DFT results

| Crystal | Space group | Case | Functional | Remark | Result |
|---|---|---|---|---|---|
| amorphous multicomponent oxide with In, Ga and Zn cations in a mole ratio of 4:2:3 | - | O atom (neighbours Ga at 1.86 Å (which has 4 O), Ga at 1.94 Å (6 O), Zn at 1.98 Å (4 O), In at 2.40 Å (6 O); 3.49 Å from the defect) at interstitial H (charge -1; as H on metal; nearest metals Zn at 1.7 Å, In at 2.0 Å, Ga at 2.5 Å, Zn at 3.0 Å and In at 3.1 Å) | LAK on r2SCAN geometries | such values missed their lab check; a learned potential made the glass; usually not the lowest form at this charge; includes a lasting rearrangement of the glass | C_Q(¹⁷O) -2.22 MHz; quadrupolar asymmetry parameter ηQ 0.78 |
| melt-quenched amorphous InGaZnO4 (quench rate 3 K/ps) | - | O atom (bonded to 1 In and 2 Ga; 3.38 Å from the defect) at an O vacancy holding one H (charge -1; as H on metal; the missing O was bonded to 1 In, 1 Ga and 2 Zn; nearest metals Ga at 1.7 Å, Zn at 1.9 Å, In at 2.4 Å, Zn at 2.5 Å and Ga at 3.5 Å) | LAK on r2SCAN geometries | such values missed their lab check; a learned potential made the glass; it may ionize in a larger cell; metals trap two of the electrons, and in HSE06 such forms are almost never as stable as charge +1 | C_Q(¹⁷O) 3.91 MHz |
| gaseous NiBr2 | - | name: nickel dibromide | binary-encounter-Bethe (BEB) theory on Hartree-Fock orbitals with an ωB97M-V threshold | not checked against measurements; Hartree-Fock's electronic state may differ from DFT's | total cross section for ionization by electron impact at 12 eV 0.278 Å²; total cross section for ionization by electron impact at 15 eV 2.10 Å²; total cross section for ionization by electron impact at 20 eV 4.76 Å²; total cross section for ionization by electron impact at 30 eV 7.90 Å²; total cross section for ionization by electron impact at 50 eV 10.2 Å²; total cross section for ionization by electron impact at 70 eV 10.4 Å² |
| tetragonal PdGa5 | I4/mcm | r2SCAN-relaxed structure | PBEsol + Boltzmann transport with a constant mean free path | not checked against measurements | Δρ⊥/ρ0 (orbital, averaged over three axes, Bλ = 100 T·nm) 3.8 %; Δρ⊥/ρ0 (orbital, averaged over three axes, Bλ = 1000 T·nm) 110 %; orbital contribution to the longitudinal magnetoresistance at Bλ = 100 T nm, averaged over x, y and z 1.8 %; orbital contribution to the longitudinal magnetoresistance at Bλ = 1000 T nm, averaged over x, y and z 29 % |
| isolated neutral He–Mo atom pair | - | lowest-energy state found, separate α and β spatial orbitals | scalar-relativistic MP2 | unlike r2SCAN's | net number of unpaired spins at a separation of 0.7 Å 0.00; net number of unpaired spins at a separation of 0.8 Å 0.00; net number of unpaired spins at a separation of 0.9 Å 0.00 |
| gaseous GaMe(SMe) | - | name: (methanethiolato)(methyl)gallium | binary-encounter-Bethe (BEB) theory on Hartree-Fock orbitals with an ωB97M-V threshold | not checked against measurements | total cross section for ionization by electron impact at 50 eV 12.6 Å²; total cross section for ionization by electron impact at 70 eV 13.0 Å²; total cross section for ionization by electron impact at 100 eV 12.4 Å²; total cross section for ionization by electron impact at 200 eV 9.65 Å²; total cross section for ionization by electron impact at 500 eV 5.71 Å²; total cross section for ionization by electron impact at 1000 eV 3.51 Å² |
| bare α-Al2O3(0001) | - | surface Al atom (bonded to 3 O, and to I of the adsorbate; 0.8 Å above the adsorbate-free surface's top heavy atom; one of 3 alike) beside reacted SiI4 (split into I3Si (on Al and O) and I (on Al)), coverage 0.73 per nm² | HSE06 ΔSCF on r2SCAN+rVV10 geometries | its lab check passed, but had no case like this; its calibration, in a metal, may not carry over; other products may be lower | Al 2p3/2 binding energy (referenced to the vacuum level of the adsorbate-free surface, calibrated to one measured line) 78.78 eV |
| amorphous SiO2 of low density | - | one Kr atom | rev-vdW-DF2 on r2SCAN+rVV10 geometries | not checked against measurements; the glass is a bond-switching model | insertion energy at the most favorable site (from the gas phase, negative when bound, median across 5 cells) -0.26 eV |
| clean α-MoO3(010) surface | - | etch step ClF3(g) → ClF2 (on 1 O) + F (on 1 Mo) (ClF3 breaking its Cl-F bond), cell area 1.29 nm² | transition-state theory on HSE06-D3(BJ)//r2SCAN+rVV10 | not checked against measurements; the slab may be too thin | log10 of the pseudo-first-order rate constant in s⁻¹ per free site, from the gas at 1 Torr and 25 °C -8.8; log10 of the pseudo-first-order rate constant in s⁻¹ per free site, from the gas at 1 Torr and 250 °C -4.9; log10 of the pseudo-first-order rate constant in s⁻¹ per free site, from the gas at 1 Torr and 600 °C -2.6; log10 k_ads→TS (s⁻¹) at 25 °C, adsorbed state as reactant -0.6; log10 k_ads→TS (s⁻¹) at 250 °C, adsorbed state as reactant 4.5 |
| fragmentation of an adsorbed star-shaped C4 cluster into adsorbed CCC and a carbon adatom on silicon-terminated NiSi2(111) | - | star-C4: three bare carbon atoms around a fourth | harmonic transition-state theory on optB88-vdW//rev-vdW-DF2 | the same calculation in rev-vdW-DF2 missed its lab check on barriers; the surface itself rearranges; the barrier may be far too high, as the path may not begin at the reactant's lowest pose | decadic logarithm of the forward rate coefficient in s⁻¹ at 200 °C 4.7; decadic logarithm of the forward rate coefficient in s⁻¹ at 300 °C 6.4; decadic logarithm of the forward rate coefficient in s⁻¹ at 400 °C 7.5; lg(k_rev/s⁻¹) at 300 °C, site-normalised, unit coverages 0.0 |
| HfO2 on InGa3Zn2O8 (both amorphous) | - | model's only O atom bonded to three Hf and one In in the amorphous HfO2 in a stack | PBEsol on HSE06 geometries | atoms' shifts narrowly missed their lab check; one small model of the interface; includes this model's interface dipole | O 1s initial-state CLS with respect to the average line position in the a-InGa3Zn2O8 interior -0.15 eV |
| BN | F-43m | C on N's site next to O on N's site, charge 0, atom: C with 4 B at 1.52 to 1.57 Å, part of the defect | PBEsol ΔSCF on r2SCAN geometries | such values missed their lab check | C 1s binding energy minus that of carbon substituting for nitrogen in charge state -1 0.88 eV |
| amorphous multicomponent oxide with In, Ga and Zn cations in a mole ratio of 1:1:2 | - | Zn atom (neighbours O at 2.01, 2.03 and 2.07 Å; H at 1.65 Å; nearest metal Zn at 2.63 Å; 1.65 Å from the defect) at an O vacancy holding one H (charge -1; as H on metal; the missing O was bonded to 1 In and 2 Zn; nearest metals Zn at 1.9 Å, Zn at 2.3 Å, Zn at 2.9 Å, In at 2.9 Å and Zn at 3.3 Å) | HSE06 ΔSCF on r2SCAN geometries | not checked against measurements; a learned potential made the glass; it may ionize in a larger cell; metals trap two of the electrons, and in HSE06 such forms are almost never as stable as charge +1; includes a lasting rearrangement of the glass; without the cell's charged background, about 0.2 eV higher per unit of positive charge | XPS chemical shift ΔEb of the Zn 2p level relative to its mean in the defect-free film 0.51 eV |
| gaseous Si(nPr)Cl3 | - | name: trichloro(propyl)silane | CCSD(T)//ωB97X-D3(BJ) | not checked against measurements | IE_v 11.10 eV; adiabatic ionization potential 10.17 eV; negative-ion vertical detachment energy 2.45 eV |
| loss of one F atom from adsorbed Al(CH3)ClF to the surface, forming Al(CH3)Cl* and F*, on Al-terminated RuAl(100) | - | - | r2SCAN+rVV10//rev-vdW-DF2 | this method puts whole depositions too far uphill | ΔrE for separately adsorbed species 0.97 eV |
| bare Cu(111) substrate | - | ordered monolayer of the phosphonic acid C11H25O3P (R-PO(OH)2 → RPO3H* + ½ H2, R = undecyl), molecular coverage 3.64 nm⁻², 1 per periodic cell | rev-vdW-DF2 | not checked against measurements | monolayer formation energy per molecule from the uncoated substrate and the vapor (negative values favorable) -2.14 eV; areal reaction energy ΔE/A (uncoated surface and gas as reference, ΔE < 0 favorable) -7.8 eV/nm²; work function of the surface without the monolayer 5.07 eV |
| amorphous multicomponent oxide with In, Ga and Zn cations in a mole ratio of 5:1:6 | - | Zn atom (bonded to 4 O; to 5 O without the defect; 2.26 Å from the defect) at interstitial H (charge +1; as a hydroxyl; nearest metals Zn at 2.3 Å, Zn at 2.5 Å, In at 2.5 Å, In at 2.7 Å and In at 2.9 Å) | r2SCAN meta-GGA | not checked against measurements; a learned potential made the glass; without the cell's charged background, about 0.2 eV higher per unit of positive charge; with the core hole its sign may differ | initial-state Zn 1s core-level shift (CLS) from the mean Zn binding energy in the defect-free film 0.13 eV; initial-state chemical shift of the Zn 1s XPS binding energy from the same atom's defect-free value 0.31 eV |
| Cu monomer on Rh(100) | - | - | RPBE | the same calculation in r2SCAN+rVV10 missed its lab check on metal adatoms | atomic adsorption energy with respect to the isolated atom (negative means binding) -2.991 eV |
| In3AlAs4 | P-43m | Co on In's site, an ordered alloy | r2SCAN+rVV10 | this charge state isn't settled | Q_Bader(Co), q = 0 0.53 e |
| gaseous Ti(C5Me5)(OMe)3⁺ | - | doublet, cation of: trimethoxo(pentamethylcyclopentadienyl)titanium | ωB97X-D3(BJ) | - | Ti Hirshfeld charge 0.57 e; Hirshfeld charge on the pentamethylcyclopentadienyl ligand 0.66 e; lowest Hirshfeld charge on a single methoxo ligand -0.08 e; max q_Hirshfeld(OMe ligand) -0.07 e; Ti Hirshfeld spin population 0.03; Hirshfeld spin population on the pentamethylcyclopentadienyl ligand 0.86 |
| tetragonal Al3Ta | I4/mmm | Al_Ta, tetragonal D0_22-ordered, space group I4/mmm (No. 139) | PBEsol + defect scattering theory | not checked against measurements; only the initial slope, as a whole at.% may add far less; may not be converged with the cell's size; spin-orbit coupling would change it | average residual resistivity per at.% over crystal directions, dilute limit 161 μΩ cm per at.% |
| bare TiN(100) slab | - | full inhibitor layer of butyl(dimethylamino)dimethylsilane (bound by SiMe2(nBu)(NMe2) → SiC8H20N* + ½ H2), 1.78 nm² supercell, coverage of 1.7 molecules/nm² | rev-vdW-DF2//r2SCAN+rVV10 | r2SCAN+rVV10 missed its lab check on layers' densities and losses; this layer may not form | mean ΔE_rxn per molecule -0.88 eV; reaction energy of putting back the most weakly held molecule -0.72 eV |
| H-covered Si0.5Ge0.5(001)-2×1, strained to the lattice of Si (−2.0%) | - | reaction Si2H6(g) + H* → SiH3* + SiH4(g) (exchange with a surface group; the molecule's Si atom gives one of its own H atoms to the leaving group, and takes the surface's) at a surface Si atom, 2.36 nm² cell | ωB97M-V//r2SCAN+rVV10 with a CCSD(T) cluster correction | not checked against measurements; one random arrangement of the alloy | activation energy from the adsorbed state 2.02 eV; saddle-point energy relative to the separated reactants 1.54 eV; barrier for the back reaction of the adsorbed products 2.08 eV; overall barrier height, largest energy difference between any state and a later, higher one, counting desorption 2.02 eV |
| CH2NH* → CH2* + NH* step on ruthenium/silicon-terminated CsCl-type RuSi(110) | - | - | RPBE//rev-vdW-DF2 | not checked against measurements | ΔrE for separately adsorbed species 0.26 eV |